First-principles data

* amorphous In-Ga-Zn oxide (In:Ga:Zn = 2:3:1), Zn atom (bonded to 5 O at 1.92 to 2.39 Å), defect-free, quenched sample 4: HSE06 on r2SCAN geometries (remark: such values missed their lab check; a learned potential made the glass) ⁶⁷Zn quadrupole coupling constant (C_Q) 21.7 MHz
* InSb (F-43m) with Si on 1.56% of the Sb sites (2.3×10²⁰ cm⁻³), periodic array of neutral dopants, at the undoped r2SCAN+rVV10 lattice, no spin-orbit coupling: DFT (r2SCAN) (remark: not checked against measurements) calculated bandgap of the undoped material 0.106 eV
* bilayer of boron phosphide on MoSSe (Se-Mo-S from the bottom) sliding from AbA Bc to AbA Ca stacking, registry given bottom first, anions in caps, strained to a shared lattice constant a: DFT (LDA) (remark: not checked against measurements) lattice constant 3.181 angstrom
* monoclinic HfO2, indium–zirconium complex (In_Hf–Zr_Hf), charge 0, spin 1/2, about C1 symmetry, nucleus: Zr with 7 O at 2.02 to 2.27 Å, part of the defect, 3.87 Å from the atom with the most spin: DD-PBE0 on HSE06 geometries (remark: the isotropic part lacks core polarization) axial hyperfine parameter b of ⁹¹Zr (defined by A∥ = a + 2b) -0.08 MHz